HSE run on Al vacancy in the near-interface region of SiO2 on polar-face Al0.25Ga0.75N, IF 1, metal-face (0001) Al0.25Ga0.75N against SiO2, depth 3.1 Å in Al0.25Ga0.75N, NN: 4 N (remark: one site in one model; the defect moves or rebonds away from this site) finished: net spin moment (charge state +3) = 0.00 μB, shortest distance across the vacancy, N-N (charge state +3) = 1.12 Å
r2SCAN+rVV10 run on supported Re_2 cluster on bare m-HfO2(-111) (remark: this method missed its lab check; reactions weren't searched for, so a lower one may exist) finished: energy of a form that breaks surface bonds, relative to the lowest intact form = -0.63 eV
r²SCAN run on Ti substituting for Mo at the coincidence interface of tetragonal MoSi2(110) with Ti-terminated TiN(111), most energetically favourable site, 1 impurity atom per 0.71 nm², cell matching 4:9, misorientation 0.1°, strain on TiN 0.9%/0.6% (remark: an idealized interface, with no sites tried inside the TiN; may not be fully relaxed) finished: shortest Ti-Ti distance from the solute = 2.52 Å, shortest Ti-Si distance from the solute = 2.58 Å, shortest Ti-Mo distance from the solute = 3.24 Å, Bader charge of the Ti solute = 1.04 e, Hirshfeld magnetic moment of the Ti solute = 0.35 μB, Voronoi volume of the Ti solute = 14.6 Å³
HSE06 + one-dimensional multiphonon theory run on corundum (Al2O3), defect pair of an oxygen monovacancy and aluminum-site yttrium, total magnetic moment 1 μB for q = +1 and 0 μB for q = 0 (remark: other routes probably dominate; such values missed their lab check badly, and real capture can be far faster) finished: direct multiphonon capture cross-section at 300 K (electron capture at charge +1) = 1.3e-20 cm², direct multiphonon capture cross-section at 150 K (electron capture at charge +1) = 8.1e-21 cm², direct multiphonon capture cross-section at 450 K (electron capture at charge +1) = 4.9e-20 cm², direct multiphonon capture coefficient at 300 K (electron capture at charge +1) = 2.4e-13 cm³/s, activation energy of the capture cross-section near 300 K (electron capture at charge +1) = 0.06 eV
harmonic transition-state theory on optB88-vdW//rev-vdW-DF2 run on Mo(NH3)P(PF3)3* dissociation to MoP(PF3)3* + NH3* on β-Mo2N(001) (Mo/N termination) (remark: the same calculation in rev-vdW-DF2 missed its lab check on barriers; the program warned about an electronic state) finished: log10 of the backward rate constant in s⁻¹ (300 °C, per site at unit coverages) = 2.2
r²SCAN run on Zr at the Σ3 symmetric tilt boundary with (111) boundary plane and [1-10] tilt axis in fcc Al, 1 solute atom per 0.83 nm² (remark: only its sign was checked against measurements; may depend on the cell's size) finished: Rice-Wang change in the work of separation per solute atom (negative if embrittling) (solute left where the cleavage finds it) = 0.17 eV, change in the work of separation per area (solute left where the cleavage finds it) = 0.03 J/m²
HSE06 on r2SCAN+rVV10 geometries run on Sr-doped monoclinic ZrO2 (P21/c) with Sr on 6.25% of cation sites and charge-compensating vacancies on 3.12% of O sites, epitaxially strained to the (001) plane of the polar phase at -2% biaxial strain, in its own lowest-energy orientation, single Zr30Sr2O62 SQS (remark: not checked against measurements) finished: highest filled level relative to the polar Pca21 film's (aligned at the anions) = -0.01 eV, lowest empty level relative to the polar Pca21 film's (aligned at the anions) = -0.13 eV
rev-vdW-DF2 run on F_1 on clean InAs(110) (remark: the same calculation in r2SCAN+rVV10 missed its lab check on barriers) finished: hopping diffusion barrier in the easiest direction = 0.217 eV